When the (11-20) surface of ZrAg2 (P6/mmm) is calculated with r2SCAN, the WF is 4.17 eV.
We ran r2SCAN on the Tb6IrSe5(11-1) surface (C2/m) and found that its WF is 2.81 eV.
When the Hf2Ni(310) surface (I4/mcm) (spin polarization neglected) is calculated with r2SCAN, the WF is 3.76 eV.
When the BaNi2Ge2(001) surface (I4/mmm) (spin polarization neglected) is calculated with r2SCAN, the WF is 1.30 eV.
We ran r2SCAN on the Ni2FeO4(310) surface (Fd-3m) and found that its WF is 5.68 eV.
When the Ti2FeNiSn2(001) surface (P-4m2) is calculated with r2SCAN, the WF is 3.91 eV.
When the (321) surface of Ta3Nb (Pm-3n) is calculated with r2SCAN, the WF is 3.82 eV.
We ran r2SCAN on the NaLi2Zr3Se4S2(131) surface (Fddd) and found that its WF is 3.37 eV.
We ran r2SCAN on the Ni3Pt(20-21) surface (P63/mmc) and found that its WF is 4.78 eV.
We ran r2SCAN+rVV10 on the AgCl2(114) surface (I41/amd) and found that its WF is 6.93 eV.
When the (0001) surface of HgTiSe2 (P-3m1) is calculated with r2SCAN+rVV10, the WF is 5.54 eV.
When the (001) surface of Rh6Sn5Bi (P21/m) is calculated with r2SCAN, the WF is 4.32 eV.